Calculated properties

Ru (0001), bare, reaction HfCl4 → HfCl3* + Cl* at a full inhibitor layer of 3-hexyne (bound by hexyne → C6H9* + ½ H2; 3.2 per nm²), less one molecule per cell,, 1.57 nm² of surface per supercell
functional: r2SCAN+rVV10
reacting Hf-Cl distance at the transition state: 3.20 Å
reacting Hf-Ru distance at the transition state: 3.02 Å
reacting Cl-Ru distance at the transition state: 2.43 Å